At the rev-vdW-DF2//r²SCAN+rVV10 level, the reaction NH2(surface) + HBr(g) → Br(surface) + NH3(g) on Br-exchanged β-Si3N4(0001) (initially 6.0 NH2 and 6.0 NH per nm², 0.7 NH2 per nm² replaced by Br) (surface area of 1.50 nm² per cell) (remark: not checked against measurements) shows a mean ΔE_rxn from zero up to this coverage of -0.39 eV.
According to r²SCAN+rVV10, the reaction O(surface) + 2 HF(g) → 2 F(surface) + H2O(g) on amorphous Al2O3 with F (rearranged, 2.7 O replaced per nm², 2 F added per O removed) (surface area of 1.11 nm² per cell) (remark: not checked against measurements; one patch of a glass that a learned potential made) has a mean ΔE_rxn from zero up to this coverage of -1.71 eV and a mean reaction energy between 1.8 nm⁻² and this coverage of -1.87 eV.
At the RPBE//r²SCAN+rVV10 level, the reaction HBr(g) → HBr(surface, split or whole) on initially bare m-HfO2(-111) after adsorption of 1.5 HBr/nm² (surface area of 1.31 nm² per cell) (remark: not checked against measurements) shows a mean ΔE_rxn from zero up to this coverage of -1.25 eV and a mean reaction energy between 0.8 nm⁻² and this coverage of -1.22 eV.
According to rev-vdW-DF2//r²SCAN+rVV10, the reaction F(g) → F(surface) on initially clean Ru(0001) after adsorption of 5.3 F atoms per nm² (surface area of 0.76 nm² per cell) (remark: r2SCAN+rVV10 missed its lab check) has a mean ΔE_rxn from zero up to this coverage of -4.25 eV.
At the RPBE//r²SCAN+rVV10 level, the reaction O(surface) + 1/2 S2(g) → S(surface) + 1/2 O2(g) on initially clean w-ZnO(10-10) with 1.5 nm⁻² O exchanged for S (surface area of 1.34 nm² per cell) (remark: not checked against measurements) shows a mean ΔE_rxn from zero up to this coverage of 0.49 eV.
At the RPBE//r²SCAN+rVV10 level, the reaction S(g) → S(surface) on initially bare RuAl(110), after adsorbing 8.0 S per nm² (1.00 nm² cell) (remark: r2SCAN+rVV10 missed its lab check; r2SCAN+rVV10's magnetism here may be an artefact) shows a mean ΔE_rxn from zero up to this coverage of -4.52 eV.
At the HSE06//r²SCAN+rVV10 level, the reaction N(surface) + 3 HCl(g) → 3 Cl(surface) + NH3(g) on initially bare AlN(10-10), after replacing 2.2 N per nm² by 3 Cl each (0.93 nm² cell) (remark: not checked against measurements) shows a mean ΔE_rxn from zero up to this coverage of -4.62 eV and a mean reaction energy between 1.1 nm⁻² and this coverage of -4.24 eV.
At the HSE06//r²SCAN+rVV10 level, the reaction H(surface) + 1/2 I2(g) → I(surface) + 1/2 H2(g) on Si0.5Ge0.5(100)-2×1 with one H per dimer atom, post-replacement of 1.6 H/nm² with I (surface area of 1.23 nm² per cell) (remark: r2SCAN+rVV10 missed its lab check on metals; one random arrangement of the alloy) shows a mean ΔE_rxn from zero up to this coverage of -0.86 eV.